Simulation summary

Crystal, Symmetry, Case, Functional, Remark, Result
Sr₂ScPt₄Zn₃, "C222, No. 21", -, DFT-PBEsol, doubtful: it relaxed to a cell whose proportions differ from the given one's by over 8%, "near-Fermi-level density of states (DOS, window half-width ≈ 0.4 eV) 0.434 states/eV per atom"
BaAg₂Sb₂, "Cmme, No. 67", "lanthanum substitutional on barium (La_Ba), 1 in 6", r2SCAN+SOC, -, "near-Fermi-level density of states (DOS, window half-width ≈ 0.4 eV) 0.255 states/eV per atom"
BaPt2Al2, Cmme, "Hg substituting for Al (4-fold site), 1 in 12", r2SCAN+SOC, -, "near-Fermi-level density of states (DOS, window half-width ≈ 0.4 eV) 0.502 states/eV per atom"
YCu₂P₂, "P4/nmm, No. 129", -, MS0, -, "near-Fermi-level density of states (DOS, window half-width ≈ 0.4 eV) 0.230 states/eV per atom"
GaGeSb, "R3̄m, No. 166", -, r2SCAN+SOC, -, "near-Fermi-level density of states (DOS, window half-width ≈ 0.4 eV) 0.090 states/eV per atom"
La₃Ru, "Pnma, No. 62", -, DFT-HSE06, -, "near-Fermi-level density of states (DOS, window half-width ≈ 0.4 eV) 0.865 states/eV per atom"
MnFe8Pt2Pd, Pm, -, DFT-PBEsol, not the ground state, "near-Fermi-level density of states (DOS, window half-width ≈ 0.4 eV) 1.250 states/eV per atom; spin polarization ratio near the Fermi energy -24.21 %; largest atomic spin magnetic moment 3.091 μB"
Sn₇GeSi₆, "R3m, No. 160", "lead substitutional on tin (Pb_Sn) (site 6 of 7), 1 in 21", optB88-vdW, -, "near-Fermi-level density of states (DOS, window half-width ≈ 0.4 eV) 0.146 states/eV per atom"
CaRhSi, "P4/nmm, No. 129", "indium substitutional on silicon (In_Si), 1 in 8", DFT-PBEsol, -, "near-Fermi-level density of states (DOS, window half-width ≈ 0.4 eV) 0.504 states/eV per atom"
TiCu₃Zn₄, "P4/mmm, No. 123", "neutral zinc monovacancy (V_Zn), 32-atom cell", DFT-PBEsol, -, "near-Fermi-level density of states (DOS, window half-width ≈ 0.4 eV) 0.530 states/eV per atom"
Ta₃W₄, "I4/mmm, No. 139", "neutral tantalum monovacancy (V_Ta) (14-fold site), 35-atom cell", DFT-PBEsol, -, "near-Fermi-level density of states (DOS, window half-width ≈ 0.4 eV) 0.645 states/eV per atom"
Ba2Ag3GaSn4, P-4m2, "In substituting for Ag (4-fold site), 1 in 12", DFT-HSE06, -, "near-Fermi-level density of states (DOS, window half-width ≈ 0.4 eV) 0.315 states/eV per atom"